First-principles data

rhombohedral Cs₃AsCl₆ (space group #167) | r2SCAN | net moment 0.00 μB/atom
tetragonal Ba₂SrSnN (space group #123) | PBEsol (remark: the magnetic order is undecided) | net moment 0.06 μB/atom
wurtzite MgS (space group #186) | PBE | net moment 0.00 μB/atom
tetragonal Mo₃P (space group #121) | r2SCAN | net moment 0.00 μB/atom
ZnCo4O5 (space group I-4m2) | HSE06 | net moment 0.00 μB/atom
tetragonal BaFeNiSb₂ (space group #119) | r2SCAN | net moment 0.00 μB/atom
BaMnSb2 (space group I4/mmm) | r²SCAN+rVV10 | net moment 0.00 μB/atom
Mn2SiP3 (space group Imm2) | r2SCAN | net moment 0.00 μB/atom
tetragonal Co₂O(SO₄) (space group #141) | r²SCAN+U+rVV10 | net moment 0.00 μB/atom
tetragonal Mg₄TeSe₃ (space group #121) | r²SCAN+rVV10 | net moment 0.00 μB/atom
RhIr3B4 (space group P63/mmc) | r2SCAN | net moment 0.00 μB/atom
orthorhombic LaWN₃ (space group #33) | r2SCAN | net moment 0.00 μB/atom
KAg2P3 (space group C2/c) | r²SCAN+rVV10 | net moment 0.00 μB/atom
rhombohedral CaNi₁₂B₆ (space group #166) | r2SCAN | net moment 0.00 μB/atom
rhombohedral BaHgO₂ (space group #166) | r²SCANh | net moment 0.00 μB/atom
orthorhombic ErOsSi (space group #62) | PBE (remark: 4f moments left out) | net moment 0.00 μB/atom